DFT results

PBEsol predicts that a single N adatom on the Mo(110) surface (remark: not checked against measurements) has a ΔE_ads from the free atom (negative = exothermic) of -7.344 eV. r²SCAN+rVV10 predicts that an individual ruthenium atom on a bare (0001)-oriented alpha-Al2O3 substrate (remark: this method missed its lab check on metal adatoms; functionals disagree on its spin) has a ΔE_ads from the free atom (negative = exothermic) of -1.844 eV. RPBE predicts that Mo adatom on Mo(1 ML)/Ta(110), pseudomorphic (remark: the same calculation in r2SCAN+rVV10 missed its lab check on metal adatoms; the added element's arrangement is assumed) has a ΔE_ads from the free atom (negative = exothermic) of -4.579 eV. RPBE predicts that a single adatom of Mo on W(110) with one quarter of its top-layer sites taken by Sb (remark: the same calculation in r2SCAN+rVV10 missed its lab check on metal adatoms; the adatom is metastable, as it's lower once it enters or rearranges the surface; the added element's arrangement is assumed) has a ΔE_ads from the free atom (negative = exothermic) of -4.006 eV. rev-vdW-DF2 predicts that an isolated Ir adatom on O-terminated TiN(111) (a full O monolayer in place of the next N layer) (remark: the same calculation in r2SCAN+rVV10 missed its lab check on metal adatoms; the adatom is metastable, as it's lower once it enters or rearranges the surface; an idealized termination) has a ΔE_ads from the free atom (negative = exothermic) of -3.134 eV. r²SCAN+rVV10 predicts that a single Cu atom adsorbed on a two-monolayer pseudomorphic Cu film on Ru(0001) (remark: this method missed its lab check on metal adatoms; the added element's arrangement is assumed) has a ΔE_ads from the free atom (negative = exothermic) of -3.109 eV. RPBE gives a single Mo adatom on the Al(100) surface (remark: the same calculation in r2SCAN+rVV10 missed its lab check on metal adatoms; the adatom is metastable, as it's lower once it enters or rearranges the surface; functionals disagree on its spin) a ΔE_ads from the free atom (negative = exothermic) of -3.610 eV. PBEsol predicts that a single Mo adatom on Cl-covered Cu(100) (θ_Cl = 0.25 ML) (remark: the same calculation in r2SCAN+rVV10 missed its lab check on metal adatoms; the added element's arrangement is assumed) has a ΔE_ads from the free atom (negative = exothermic) of -4.544 eV. r²SCAN+rVV10 predicts that a single Co adatom on the Ag(111) surface (remark: this method missed its lab check on metal adatoms) has a ΔE_ads from the free atom (negative = exothermic) of -2.605 eV. r²SCAN+rVV10 gives a single Ag atom adsorbed on clean AlN(10-10) (remark: this method missed its lab check on metal adatoms) a ΔE_ads from the free atom (negative = exothermic) of -1.681 eV. RPBE predicts that a single Ir atom adsorbed on Co(0001) at a biaxial strain of −3% (remark: the same calculation in r2SCAN+rVV10 missed its lab check on metal adatoms) has a ΔE_ads from the free atom (negative = exothermic) of -4.836 eV. RPBE gives a single Ag adatom on the Pt(111) surface (remark: the same calculation in r2SCAN+rVV10 missed its lab check on metal adatoms) a ΔE_ads from the free atom (negative = exothermic) of -2.111 eV. HSE06+D3(BJ)//r²SCAN+rVV10 gives a single Rh atom adsorbed on clean GaN(10-10) (remark: the same calculation in r2SCAN+rVV10 missed its lab check on metal adatoms) a ΔE_ads from the free atom (negative = exothermic) of -2.839 eV. r²SCAN+rVV10 gives Ru adatom on Ru(1 ML)/Rh(111), pseudomorphic (remark: this method missed its lab check on metal adatoms; the program warned about an electronic state; functionals disagree on its spin; the slab's magnetism may be an artefact; the added element's arrangement is assumed) a ΔE_ads from the free atom (negative = exothermic) of -5.570 eV. PBEsol predicts that a single O adatom on the Ir(111) surface (remark: not checked against measurements) has a ΔE_ads from the free atom (negative = exothermic) of -5.261 eV. r²SCAN+rVV10 gives a single Cu adatom on bare θ-TaN(0001), ending in Ta (remark: this method missed its lab check on metal adatoms; the program warned about an electronic state; the slab's magnetism may be an artefact) a ΔE_ads from the free atom (negative = exothermic) of -4.173 eV.